Calculated properties

| crystal | symmetry | system | method | remark | result |
|---|---|---|---|---|---|
| Mg2CdO3 | P-3m1 | (10-11) surface, ending in half a plane of Cd over O, from the bulk band edges | hybrid DFT (HSE06) | - | ionization energy 5.6 eV |
| PtGeTe4 | C2/m, no. 12 | - | r2SCAN+rVV10 | - | volume per atom 26 Å³ per atom |
| (110)-oriented Ca5Pd2In surface | I4/mcm, no. 140 | outermost layer 2 Ca, subsurface Ca2In2 and, on the other side, outermost layer Pd, subsurface Ca4Pd2 | DFT (r2SCAN) | - | average surface formation energy 0.82 J/m2; mean direction-averaged surface stress (tensile positive) 0.2 N/m |
| beta-Ge3N4 | P63/m | interstitial Ge | r2SCAN with HSE06 band edges | further charges may be stable | number of unpaired electrons in the +2 charge state 0.00; number of unpaired electrons in the +1 charge state 1; number of unpaired electrons in the 0 charge state 0.00 |
| Sn0.619W0.381S2 | P-3m1, no. 164 | random alloy | r2SCAN+rVV10 | - | mixing enthalpy 29.3 meV per atom; interaction parameter of mixing Ω_mix 0.373 eV per shared site; net spin magnetic moment per atom 0.03 μ_B/atom; D_calc 5.25 g/cc; deviation from Vegard's law, (V − V_Vegard)/V_Vegard 3.6 % |
| (103)-oriented CeAg2Ge2 surface | I4/mmm, no. 139 | outermost layer Ag, subsurface Ge | DFT (r2SCAN) | - | outward relaxation of surface Ag atoms relative to the slab center -0.32 angstrom |
| K2VO2F3 | Pnma | (100) surface, ending in half a plane of F over KF, from the bulk band edges | DFT (r2SCAN) | - | electron affinity 2.9 eV |
| CaZn2As2 | P-3m1 | neutral Zn vacancy, Zn-rich | DFT (r2SCAN) | - | formation energy before geometry optimization 1.84 eV; ΔM_net 0.0 Bohr magnetons |
| ordered Cd0.25Zn0.75Se | Amm2, no. 38 | Zn_Cd defect, at the chemical potential limit most favorable to the defect | r2SCAN+rVV10 with HSE06 band edges | Its formation energy is below zero at every Fermi level, so either the crystal takes up this defect in bulk, or a competing phase that would limit it isn't listed | ΔE_f(q = 0) with the Fermi energy at the VBM -0.19 eV |
| Cr5Si3 | I4/mcm, no. 140 | neutral V_Si defect, under Si-rich growth conditions, 4a site at x = 0, y = 0, z = 0.25 | DFT (r2SCAN) | - | formation energy before geometry optimization 1.20 eV; ΔM_net 0.0 Bohr magnetons |
| wurtzite GaN | P6_3mc, no. 186 | Co_i diffusion, q = +1, unpaired electrons: 2 | hybrid DFT (HSE06) | - | E_mig within the (0 0 1) plane 1.22 eV |
| Ce3In | Pm-3m | dilute Rh solute | DFT (r2SCAN) | it replaces Ce; with a chemical potential of -0.15 eV for the replaced atom | solution energy referenced to the solute's elemental chemical potential -0.28 eV |
| Li2GeO3 | Cmc2_1, no. 36 | self-trapped electron | DFT (r2SCAN) | - | polaron binding energy 0.07 eV; energy level below the conduction band minimum 2.49 eV; distortion energy E_dist 2.42 eV |
| (110)-oriented NiPd4Al surface | Cmmm, no. 65 | outermost layer half a layer of Pd, subsurface Ni | DFT (r2SCAN) | - | electron work function 4.5 eV |
| W₂Ag₂O₇ | P1̄ | Tb-on-Ag substitution, 2i site at (0.22, 0.83, 0.54), in equilibrium with the host's decomposition products | r2SCAN with HSE06 band edges | - | ΔE_f(q = +2) with the Fermi energy at the VBM -0.64 eV; ΔE_f(q = 0) with the Fermi energy at the VBM 3.78 eV |
| Ag2HgSiTe2Se2 | C2 | (100) surface, ending in Ag over Te, from the bulk band edges | r2SCAN+rVV10 | - | electron affinity 4.4 eV |
| SrGa2Sb2O7 | R32 | (10-14) surface, ending in O over Ga, O and SbO, from the bulk band edges | hybrid DFT (HSE06) | - | ionization energy 6.6 eV |
| (001)-oriented ScGaO3 surface | C2/c, no. 15 | outermost layer 3 O, subsurface Ga | DFT (r2SCAN) | - | outward relaxation of surface O atoms relative to the slab center -0.07 angstrom |
| (0001)-oriented La2MgVO6 surface | R-3, no. 148 | outermost layer Mg, subsurface LaO3 and, on the other side, outermost layer LaO3, subsurface V | r2SCAN+U | - | average surface formation energy 1.53 J/m2; energy of occupied surface states above the valence band maximum 0.63 eV; mean direction-averaged surface stress (tensile positive) -0.7 N/m |
| Sc3InN0.75C0.25 | Pm-3m | random alloy | DFT (r2SCAN) | - | mixing enthalpy -4.6 meV per atom; interaction parameter of mixing Ω_mix -0.122 eV per shared site; D_calc 4.87 g/cc; deviation from Vegard's law, (V − V_Vegard)/V_Vegard -0.1 % |
| Rh3Te4 | C2/m, no. 12 | - | DFT (r2SCAN) | - | volume per atom 22 Å³ per atom |
| monoclinic ZrO2 | P2_1/c, no. 14 | Fe_i diffusion, q = +3, unpaired electrons: 3 | DFT (r2SCAN) | If the spin changes on the way, to 5 unpaired electrons, the barrier in r2SCAN could be as low as 2.87 eV; If the spin changes on the way, to 5 unpaired electrons, the barrier in HSE06 could be as low as 2.59 eV | migration barrier height along [1 0 1] 3.16 eV; 3D migration energy E_m (upper bound) 3.50 eV |
| ordered In0.75Al0.25N | Cm, no. 8 | Mg_Al defect, reservoirs: phases into which the host would decompose | r2SCAN with HSE06 band edges | - | ΔE_f(q = 0) with the Fermi energy at the VBM 1.25 eV; ΔE_f(q = -1) with the Fermi energy at the VBM 1.30 eV |
| Sc2CF2 | P-3m1, no. 164 | N_C defect, at the chemical potential limit most favorable to the defect | r2SCAN+rVV10 with HSE06 band edges | further charges may be stable | ΔE_f(q = +1) with the Fermi energy at the VBM -1.76 eV |